## rock-salt HfC (space group Fm-3m), F substituting for C, 1 in 16
HSE06 results
near-Fermi-level density of states (DOS, window half-width ≈ 0.4 eV): 0.152 states/eV per atom